First-principles data

With r2SCAN meta-GGA, we obtain for Ag$_5$Fe$_4$Ga$_3$Se$_{12}$ (space group C2) a calculated least direct gap of 0.52 eV.